First-principles data

We ran vdW-DF-cx on V₈NiPd₂Pt [C2/m, No. 12] (remark: doubtful: it includes the strain energy of another functional's geometry) and found that its V₄NiPd–V₄PdPt mixing energy (Cmmm endmembers as reference) is 4.736 meV atom⁻¹.